Compound; Space group; Case; Functional; Ionisation energy [eV]; experiment
romarchite (SnO); -; sheet, 1-layer-thick film; r²SCAN+D3(BJ); 5.71; SnO (P4/nmm): ionisation energy 4.65 eV (film, p-type, measured in air, photoelectron spectroscopy in air)
CsLaCdN2; Cmc21; (100) surface, 7.4 Å film; PBE+D4; 2.48; -
(100)-oriented bronze-phase TiO2 surface; -; 5.8 Å thick film; PBEsol; 7.97; TiO2 (phase not stated): ionisation energy 7.3 eV
(010)-oriented Rh2O3(II)-type In2O3 surface; -; 5.6 Å thick film; PBE; 6.25; In2O3 (Ia-3): ionisation energy 8.15 eV